Task: estimate the r2SCAN-L result for Rb2KCO3F in C2 (element: F).
Answer: sensitivity of the mean ¹⁹F shielding constant σ to volume expansion 3.60 ppm per % and largest span Ω of the ¹⁹F magnetic shielding tensor 22 ppm